Compound	Space group	Case	Method	Remark	Result
rutile germanium dioxide	-	interstitial Ag diffusion, path: the lowest for long-range travel along one line, charge +1	HSE06	not checked against measurements	migration energy barrier 0.21 eV
migration of F interstitials along the (131) twin boundary in TiSi<sub>2</sub> with the C54 structure	-	conventional cell with a the shortest and c the longest edge	PBEsol	not checked against measurements	ΔE<sub>m</sub> ([10-1]) 1.08 eV; in-plane migration barrier perpendicular to [10-1] 1.29 eV
TiAlN<sub>2</sub>	I4<sub>1</sub>/amd	interstitial Mg diffusion, chemically ordered alloy	RPBE on r2SCAN geometries	not checked against measurements; a lower, disordered structure isn't counted	migration barrier E<sub>m</sub> (∥ [001]) 1.53 eV; 3D migration barrier 1.53 eV; highest saddle-point energy along the Mg diffusion path relative to bulk Mg 9.46 eV; relative energy of the true interstitial configuration, referenced to the most stable configuration with the atom on a host site 1.24 eV; activation energy for migration as a true interstitial, with no stop on a host atom's site 0.29 eV
RhAl	Pm-3m	Co migration by the vacancy mechanism, on Al's site, paired with a vacancy of Al	PBEsol on r2SCAN geometries	not checked against measurements; activation energies built on it missed their lab check	3D migration barrier 2.63 eV; highest saddle-point energy for solute jumps, relative to the most stable solute–vacancy pair 2.63 eV